## non-crystalline InGaZnO4 formed by cooling at 3 kelvin per picosecond, Ga atom (bonded to 4 O; 3.87 Å from the defect) (the higher in coupling of 2 such) at interstitial H (charge -1; as H on metal; nearest metals Zn at 1.8 Å, In at 1.9 Å, Zn at 2.5 Å, In at 3.4 Å and Zn at 3.5 Å)
LAK on r2SCAN geometries results
remark: such values missed their lab check; a learned potential made the glass; usually not the lowest form at this charge; includes a lasting rearrangement of the glass; the sign means little, as η is near 1
NQCC C_Q for Ga-71: -16.6 MHz